Computed values

[HSE] an O vacancy in amorphous In-Ga-Sn oxide (In:Ga:Sn = 4:1:1), mean over 5 sites with 3 In around the O site, Fermi level at the conduction band minimum, against ½O2 (remark: a learned potential made the glass; not checked against measurements): formation energy at charge +2 = 1.82 eV
[r²SCAN] NbSi2 (P6222), P at a vacancy trap on the Si sublattice, P next to 5 Nb and 7 Si, including the vacancy's formation, P taken from PH3 with release of H2, removed Si referred to the pure element (remark: not checked against measurements): E_sol (no ZPE) = -0.12 eV, ZPE-corrected solution energy = -0.31 eV
[ωB97M-V//ωB97X-D3(BJ)] the reactant complex of the gas-phase oxidative addition Ir(C2H4)Cp + HBr → IrH(C2H4)CpBr, singlet (remark: not checked against measurements): enthalpy minus the summed enthalpies of the isolated reactants, all at 298 K = -62.0 kJ mol⁻¹
[r²SCAN on HSE06 geometries] monoclinic ZrO2, complex formed by F at an interstitial site and Nb substituting for Zr, charge +1, spin 1/2, about C1 symmetry, nucleus: O with 1 F at 2.11 Å, 3 Zr at 2.20 to 2.25 Å and 1 O at 2.25 Å, with the most spin (remark: a lower, rearranged state exists; in a test radical the isotropic part was over 25% off the all-electron value): ¹⁷O A_iso = -103 MHz, A_dip(¹⁷O) (A∥ = A_iso + 2A_dip) = -111 MHz
[optB88-vdW//rev-vdW-DF2] the reaction HCOOH* → COOH* + H* on Ir(211) precovered with 1.6 (EtCp) per nm², 1.82 nm² cell (remark: not checked against measurements): reaction energy with each species adsorbed separately = -0.97 eV
[GGA-PBEsol] clean Si0.5Ge0.5(001)-2×1, band of the Si-C stretch of CH3 bonded to Si (mixed with the wag of SiH2 bonded to C and Si; one mode per cell) at the reacting site after the step SiH3CH3(g) → SiH2CH3* + H* (at the two atoms of one dimer (bare Si and bare Si)), 2.5 nm² cell (remark: not checked against measurements; the product may have lower forms; rough, from few k-points): total in-plane IR intensity per cell (both components added) = 7.8 km/mol
[r²SCAN on r²SCAN+rVV10 geometries] hydroxylated monoclinic HfO2(001), with 7.6 bridging OH per nm², adsorbed atomic O, coverage 0.95 per nm²: ΔE_vac relative to the adsorbate-free surface = 0.12 eV
[LAK on r²SCAN geometries] amorphous In-Ga-Zn oxide (In:Ga:Zn = 5:1:6), O atom (bonded to 1 In and 3 Zn; 3.49 Å from the defect) (the higher in coupling of 2 such) at an O vacancy with one H 3.7 Å away (charge -1; as H on metal; the missing O was bonded to 2 In and 2 Zn; the metals nearest to the vacant site are Zn at 1.8 Å, In at 2.0 Å, Zn at 2.3 Å, In at 2.7 Å and In at 3.4 Å) (remark: such values missed their lab check; a learned potential made the glass; it may ionize in a larger cell; metals trap two of the electrons, and in HSE06 such forms are almost never as stable as charge +1): ¹⁷O quadrupolar coupling constant C_Q = 2.62 MHz
[DD-PBE0 on HSE06 geometries] MgO, Zr substituting for Mg, charge 0, spin 1, about D4h symmetry, nucleus: O with 5 Mg at 2.02 to 2.14 Å and 1 Zr at 2.21 Å, 2.21 Å from the atom with the most spin, mean of 4 alike: ¹⁷O A_iso = 0.23 MHz, A_dip(¹⁷O) (A∥ = A_iso + 2A_dip) = -3.37 MHz, ¹⁷O NQCC = -1.08 MHz, Voronoi spin population of the atom = 0.065 electrons
[r²SCAN-D4/SMD//B3LYP-D4] Ge–O scission by HF2⁻(aq) in the Ge(OH)3-OSiH3 cluster representing the oxide of SiGe, 1 further explicit water, etchant at 1 mol/L, associative path (remark: this method missed its lab check; the change with temperature is unreliable; with so few waters the barrier may be far off): log10(k_Eyring/s⁻¹) per bond at 80 °C with 1 mol/L etchant = 9.7
[r²SCAN] WC (P-6m2), vacancy-assisted Au migration, on W's site, paired with a vacancy of W: Bader charge of Au in the lowest-energy configuration = 0.10 e, magnetic moment of Au in the lowest-energy state = 0 Bohr magnetons, relaxation volume Ω_rel of the lowest-energy state = 1.2 Å^3, closest Au-C contact in the lowest-energy structure = 2.17 Å
[ωB97M-V//r²SCAN+rVV10] ZnF2 surface with (110) orientation, ligand transfer F* + GeCl4 → Cl* + GeFCl3, which hands Cl to a top Zn atom (originally bonded to 5 F), 1.65 nm² cell (remark: not checked against measurements): energy of the deepest minimum found relative to the separated reactants = -1.11 eV, reaction energy from the most strongly bound state found to the separated products = 0.93 eV
[BEEF-vdW + harmonic transition-state theory on rescaled rev-vdW-DF2 geometries and vibrations] outward migration of nitrogen at the Si/Ti-terminated (210) surface of TiSi, axes b < c < a, 1.0 N atoms/nm², from its most stable site 2.15 to 4.3 Å deep to that up to 2.15 Å deep (remark: not checked against measurements): base-10 logarithm of the rate constant in s⁻¹ at 200 °C = 4.5, base-10 logarithm of the rate constant in s⁻¹ at 300 °C = 5.9, base-10 logarithm of the rate constant in s⁻¹ at 400 °C = 7.0
[HSE] Si dangling bond with N_3 back-bonding and an added O, near the Si3N4/GaN interface on the polar faces, 1.0 Å into the amorphous Si3N4 from interface 2, the N face, (000-1), of GaN against Si3N4 (remark: one site in one model; a metastable level; a lower structure may be missing; the passivant also bonds to other atoms; its rebonding leaves an atom further out short of a bond; this method missed its lab check): Fermi level position above the GaN VBM where the stable charge state changes between +1 and 0 = 2.98 eV
[HSE] Si, complex formed by a Se substitutional and a S substitutional, charge +1, spin 1/2, about C3v symmetry, nucleus: Si with 1 S at 2.29 Å and 3 Si at 2.33 to 2.36 Å, with the most spin, mean of 3 alike (remark: probably depends on the cell's size; sensitive to the k-mesh): Voronoi spin population of the atom = 0.056 electrons, l = 0 projected spin population in the atom's PAW sphere = 0.002 electrons, atomic p spin population ρp (PAW sphere) = 0.017 electrons, integrated d spin density inside the atomic PAW sphere = 0.001 electrons
[HSE06 on r²SCAN geometries] amorphous 2:1:3 indium-gallium-zinc oxide, O atom (bonded to 4 In; to 3 In without the defect; 3.20 Å from the defect) at an O vacancy (charge 0; the missing O was bonded to 3 In and 1 Zn; nearest metals In at 1.7 Å, Zn at 1.9 Å, In at 2.5 Å, In at 2.6 Å and In at 3.2 Å) (remark: such values missed their lab check; a learned potential made the glass; includes a lasting rearrangement of the glass): ¹⁷O quadrupolar coupling constant C_Q = -2.57 MHz
[HSE06 on r²SCAN geometries] a-InGaO (In:Ga = 1:1), O atom (bonded to 1 In and 2 Ga; 3.89 Å from the defect) at interstitial H (charge -1; as H on metal; nearest metals In at 1.8 Å, In at 2.2 Å, In at 2.5 Å, Ga at 3.0 Å and Ga at 3.2 Å) (remark: such values missed their lab check; a learned potential made the glass; usually not the lowest form at this charge): ¹⁷O quadrupolar coupling constant C_Q = 6.12 MHz
[r²SCAN on r²SCAN+rVV10 geometries] bare GaAs(110), surface Ga atom (bonded to 3 As, and to O of the adsorbate; 0.4 Å below the adsorbate-free surface's top heavy atom; one of 3 alike) beside reacted N2O (split into N2 (with no bond to the surface) and O (on Ga)), coverage 0.74 per nm² (remark: other products may be lower): ground-state q_Bader(Ga) = 0.89 e, Bader charge on Ga in the core-hole state, including the charge of the hole = 0.84 e, initial-state Ga 2p3/2 CLS range over like atoms (max − min) = 0.33 eV
[r²SCAN] V_O with NH added, near the amorphous HfO2/amorphous InGa3Zn2O8 interface, 0.7 Å into the amorphous InGa3Zn2O8 from interface 1 (remark: one site in one model; a nearby site is lower; a lower state of another sort isn't counted; a lower structure may be missing; the passivant doesn't stay bonded at the defect; the defect moves or rebonds away from this site; includes a wider rearrangement of the stack; not checked against measurements): binding energy relative to an isolated NH radical (positive if bound) with the Fermi level at the valence band maximum of amorphous InGa3Zn2O8 = 8.20 eV, energy released on attaching a gas-phase NH radical with EF midway between the VBM and CBM of amorphous InGa3Zn2O8 = 4.78 eV
[r²SCAN+rVV10] amorphous SiO2 with 4.1 OH per nm², reaction O-H* + O-SnBr3* → (O)2SnBr2* + HBr (later ligand exchange; following O-H* + SnBr4 → O-SnBr3* + HBr; the grafted Sn is bonded to one O of the surface), 1.45 nm² cell (remark: one patch of a glass that a learned potential made): Sn–O distance for the bond formed in the reaction, in the product = 1.97 Å
[LC-ωPBE-D3(BJ)/SMD//B3LYP-D4 with no outer waters] ligand exchange [Co(H2O)6]²⁺ + C6H8N3O2⁻ ⇄ [Co(C6H8N3O2)(H2O)3]⁺ + 3 H2O in aqueous medium, ligand, in any protonation state: L-histidinate (remark: the same calculation in ωB97M-V/SMD missed its lab check; the method's mean absolute error on like measurements is 10.4 log units): log₁₀ K_bind (25 °C) = 22.6
[PBEsol on HSE06 geometries] GaN, complex formed by Sc substituting for Ga and Mn substituting for Ga, charge +1, spin 3/2, about Cs symmetry, nucleus: Mn with 4 N at 1.85 to 1.96 Å, part of the defect and with the most spin (remark: not checked against measurements): ⁵⁵Mn quadrupole coupling constant CQ = -70.8 MHz
[r²SCAN+rVV10] isolated Zn adatom at the B-type step (triangular microfacet) on Pd(111) (remark: the slab's magnetism may be an artefact): adsorption energy difference between the foot of the step and the terrace (step minus terrace, negative if the step is favored) = -0.769 eV
[r²SCAN] 4H-SiC, complex formed by a Si antisite on the C site and Mg substituting for Si, on the hexagonal site of Si and the quasi-cubic site of C, net spin 2 μB at charge +2 and 1 μB at charge +1, in a metastable form at charge +2 (remark: it has rearranged away from the named sites; one charge is never the lowest (negative U); such energies were too low in their lab check): vertical photoluminescence energy for electron capture at charge +2 = 1.53 eV, E_abs for hole photoemission to the valence band from q = +2 (vertical) = 1.07 eV
[r²SCAN ΔSCF] amorphous 2:3:1 indium-gallium-zinc oxide, In atom (with a share of the trapped electrons; neighbours O at 2.13, 2.16, 2.41 and 2.50 Å; nearest metal In at 2.92 Å; 2.57 Å from the defect) at interstitial H (charge -1; as a hydroxyl; nearest metals Ga at 2.4 Å, Ga at 2.5 Å, In at 2.6 Å, Ga at 2.7 Å and In at 2.9 Å) (remark: not checked against measurements; a learned potential made the glass; it may ionize in a larger cell; metals trap two of the electrons, and in HSE06 such forms are almost never as stable as charge +1; without the cell's charged background, about 0.2 eV higher per unit of positive charge): In 3d BE shift vs. mean In BE of the defect-free film = -0.60 eV
[PW6B95-D3(BJ)//ωB97X-D3(BJ)] the reactant complex of the gas-phase protolysis Al(CH3)2Cl + CH3CH2OH → Al(CH3CH2O)(CH3)2 + HCl, singlet (remark: not checked against measurements): enthalpy minus the summed enthalpies of the isolated reactants, all at 298 K = -97.1 kJ mol⁻¹
[r²SCAN+rVV10] Pca2₁ HfO2 with Mg on 3.12% and Mo on 3.12% of the cation sites, stress-free, one quasi-random Hf30MgMoO64 cell (remark: not checked against measurements): cell parameter a = 5.227 Å, unit-cell parameter b = 5.009 Å, c-axis lattice parameter = 5.039 Å
[G0W0@ωB97X-D3(BJ)//ωB97X-D3(BJ)] gaseous ZrCp2, name: bis(cyclopentadienyl)zirconium (remark: not checked against measurements): electron binding energy of occupied level 13, numbered downward from the highest with degenerate levels taken together = 26.5 eV, electron binding energy of occupied level 14, numbered downward from the highest with degenerate levels taken together = 33.4 eV, electron binding energy of occupied level 15, numbered downward from the highest with degenerate levels taken together = 34.6 eV, electron binding energy of occupied level 16, numbered downward from the highest with degenerate levels taken together = 35.2 eV
[r²SCAN+rVV10] hydroxylated α-Al2O3(0001), with 15.3 bridging OH per nm², band of the bend of OH bonded to two Al (the 4th highest in wavenumber of 4 such; one mode per cell) at the reacting site before the step Ru(chd)(CO)3 → Ru(chd)(CO)2* + CO (chd = 1,3-cyclohexadiene), 1.4 nm² cell (remark: not checked against measurements; less sure, as it couples to atoms that were held): integrated IR absorption intensity per cell, polarised along the surface normal = 4.3 km/mol
[HSE] H_i in the interface region of Al2O3 on In-terminated InAs(001), 4.5 Å into the amorphous Al2O3 from interface 2, the lower cation-terminated (001) face of InAs against Al2O3, bonded to 1 O at charge +1, bonded to 2 Al at charge -1 (remark: one site in one model; shallow levels aren't counted; includes a wider rearrangement of the stack): stable charge from the valence band maximum to the conduction band minimum of InAs = 1 e
[r²SCAN+rVV10 on r²SCAN geometries] densified a-SiO2 with one extra Ni atom, mean over cells' lowest sites (remark: not checked against measurements; the glass is a bond-switching model; charge or spin leaves the guest in some cells; an electronic state is unsure; inside a band): ε(+3/+2) − Ev = -1.17 eV
[rev-vdW-DF2] reaction HfH(cyclo[CCHCHCHCH])(Cp)* → HfH(Cp)* + cyclo[CCHCHCHCH]* on Hf/N-terminated HfN(100) (remark: this method missed its lab check; the saddle has no imaginary mode on a rigid slab): activation energy from the adsorbed reactant = 1.58 eV